DFT results

[PBEsol ΔSCF on r2SCAN+rVV10 geometries] (101) surface of α-cristobalite SiO2 bearing 2.4 trimethylsiloxy and 2.4 OH groups per square nanometer, C atom (in a molecule with no bond to the surface; bonded to 3 H and N; one of 4 alike) of intact adsorbed Zr(NEtMe)4, adsorption density 0.61 nm⁻² (remark: its lab check passed, but had no case like this; one of several forms of this termination): core-level C 1s binding energy (from the vacuum level of the adsorbate-free surface, calibrated to one measured line) = 289.94 eV